DFT results

With r2SCAN+D3(BJ), we obtain for arsenic substituting for tellurium in 1T-hafnium(IV) telluride (No. 164) (sublattice concentration 1/18) a substitution energy of 0.78 eV.